DFT results

crystal	symmetry	method	heat of formation [eV/atom]
RbBi2VO6	Cc, #9	r²SCAN+rVV10	-2.0